compound & symmetry & case & method & remark & Hf-177 isotropic HFCC [MHz] & axial part (A∥ − A_iso)/2 of the ¹⁷⁷Hf hyperfine tensor [MHz] \\
\hline
monoclinic hafnium dioxide & #14 & pair made of Nb incorporated on the Hf sublattice and Y incorporated on the Hf sublattice, charge +1, spin 1/2, about C1 symmetry, nucleus: Hf with 7 O at 2.06 to 2.18 Å, 2.16 Å from the atom with the most spin & DD-PBE0 on HSE06 geometries & the isotropic part lacks core polarization & -16.9 & -0.66 \\